First-principles data

compound & symmetry & case & method & remark & ΔE$_{sub}$ [eV] \\
\hline
Si3CSn2 & P3m1 & Co substituting for Si (next to 1 Si and 3 Sn), 1 in 12 & DFT-LDA & doubtful: it includes the strain energy of another functional's geometry & 0.96 \\